DFT results

## ferroelectric orthorhombic hafnia, C at the O position, charge +1, spin 1/2, on the O site with 4 Hf at a mean 2.18 Å, about C1 symmetry, nucleus: Hf with 7 O at 2.04 to 2.25 Å, 4.52 Å from the atom with the most spin
PBEsol on HSE06 geometries results
remark: the electron may be partly the host's own; the isotropic part lacks core polarization
isotropic component of the ¹⁷⁷Hf hyperfine tensor: 13.9 MHz
¹⁷⁷Hf anisotropic hyperfine parameter b (A∥ = a + 2b): 1.22 MHz

## HfZrO4 (Pc), Al on Zr's site next to a vacancy of O, polar orthorhombic phase, Hf and Zr in alternate (001) planes, charge +2, spin 1/2, on the O site with 2 Hf and 2 Zr at a mean 2.19 Å, about C1 symmetry, nucleus: Hf with 7 O at 2.02 to 2.34 Å, 2.34 Å from the atom with the most spin
DD-PBE0 on HSE06 geometries results
remark: the isotropic part lacks core polarization
isotropic component of the ¹⁷⁷Hf hyperfine tensor: -7.28 MHz
¹⁷⁷Hf anisotropic hyperfine parameter b (A∥ = a + 2b): 0.27 MHz